Calculated properties

compound & space group & functional & osmium 5d occupation number per atom & osmium 5d band centre (filled states only, Fermi level at zero) [eV] & oxygen 2p occupation number per atom & oxygen 2p band centre (filled states only, Fermi level at zero) [eV] \\
\hline
Fr3Os2O8 & R-3m & r2SCAN meta-GGA & 5.0 & -6.91 & 4.8 & -4.93 \\